Computed values

r2SCAN gives a Zn atom (neighbours O at 1.97, 2.09, 2.13 and 2.16 Å; H at 1.65 Å; nearest metal Zn at 3.03 Å; 1.65 Å from the defect) at an O vacancy holding one H (charge +1; as H on metal; the missing O was bonded to 2 Ga and 1 Zn; nearest metals Zn at 2.2 Å, Ga at 2.2 Å, Ga at 2.4 Å, Zn at 2.8 Å and Ga at 3.2 Å) in a-InGaZnO₄ (remark: such values missed their lab check; a learned potential made the glass) a C_Q(⁶⁷Zn) of -7.8 MHz and an electric field gradient asymmetry parameter of 0.42.